Computed values

HSE06 predicts that a neutral Pb vacancy (site 1 of 4) in Pb4Sn3S6Se [Cm] (42-atom cell, from the pure elements) (remark: doubtful: it includes the strain energy of another functional's geometry) has a formation energy E_f of 1.61 eV.

PBEsol gives a neutral Sc-on-Ir antisite in Sc4IrAl3 [Pmmm] (32-atom cell, from the pure elements) a formation energy E_f of 2.85 eV.

PBEsol predicts that the neutral Vac_Mn defect in BaMnCO3F2 [#176] (48-atom supercell, referenced to the pure elements) has a formation energy E_f of 0.87 eV.

r2SCAN+rVV10 predicts that the neutral Vac_Ti defect (site 2 of 2) in NbTi2Mo2S10 [#8] (30-atom supercell, referenced to the pure elements) (remark: doubtful: it includes the strain energy of another functional's geometry) has a formation energy E_f of 6.02 eV.